Calculated properties

LuZn2(110) slab (Imma, No. 74), thickness t = 7.3 Å; r2SCAN meta-GGA; surface energy: 1.56 J/m^2
NiSc3Zn2(010) slab (Cmmm, No. 65), thickness t = 6.9 Å; MACE-MPA-0 (machine-learned potential); surface energy: 1.23 J/m^2
Ag2Ir2Ni3Pt9 (I4/mmm, No. 139); DFT (PBEsol); calculated bandgap: 0.00 eV
CGeSi2 (Pmc2_1, No. 26); MS2; calculated bandgap: 0.00 eV
Hf3S5Te (P31m, No. 157), nanosheet, number of layers: 2; HSE12; calculated bandgap: 1.79 eV
Au8CuTi (C2/m, No. 12); r2SCAN meta-GGA; ΔHf: -0.15 eV/atom
In4La3Y (P4/mmm, No. 123); vdW-DF2; density of electronic states g(E) within roughly 0.4 eV on either side of the Fermi level: 0.808 states/eV per atom
Al4La2NiPt3 (P-4m2, No. 115), neutral platinum interstitial (Pt_{i}), 30-site supercell, all Δμ = 0 relative to the elemental phases; DFT (PBEsol); defect formation enthalpy ΔHf: -0.85 eV
Ba4Bi4GaIn3 (P3m1, No. 156); r2SCAN meta-GGA; ρ_calc: 6.733 g cm⁻³; average nearest-neighbour interatomic distance: 3.144 angstrom; unit-cell parameter a: 9.719 angstrom; length of lattice vector c: 5.425 angstrom; mean nearest-neighbour (NN) distance of gallium for a coordination number of 6: 3.162 angstrom; mean nearest-neighbour (NN) distance of indium for a coordination number of 6: 3.277 angstrom
Heusler Co2MnGa (Fm-3m), Re substituting for Ga, 12.5% Re; DFT (PBEsol) (remark: doubtful: the average over energy may be far from the value at the Fermi level itself, and can even change the other way); near-EF spin polarization: 56.87 %
Hf4NiSi (P4/mcc, No. 124), neutral hafnium vacancy (V_{Hf}), supercell of 24 atoms; HSE06 hybrid DFT; density of electronic states g(E) within roughly 0.4 eV on either side of the Fermi level: 0.673 states/eV per atom
YNiSi (I41md), Co substituting for Ni, 1 in 10; TM (remark: doubtful: it includes the strain energy of another functional's geometry); substitution energy E_sub: 0.51 eV
PdTa4(010) slab (Fmmm, No. 69), thickness t = 4.5 Å; r2SCAN meta-GGA; average nearest-neighbour interatomic distance: 2.717 angstrom; film thickness (nucleus to nucleus): 2.225 angstrom; smallest interatomic separation: 2.679 angstrom
Au2EuGe2(100) slab (I4/mmm, No. 139), thickness t = 6.6 Å; HISS; density of electronic states g(E) within roughly 0.2 eV on either side of the Fermi level: 0.408 states/eV per atom; near-EF spin polarization: -31.20 %; largest local spin magnetic moment μ_spin: 7.010 μB
B2C2Sr (I4/mcm, No. 140); GAM; lowest q = 0 optical phonon frequency ν_opt (minus sign if imaginary): 134.5 cm⁻¹
Al3Ga2Zr(001) slab (C2/c, No. 15), thickness t = 3.9 Å; DFT (PBEsol); surface energy: 1.17 J/m^2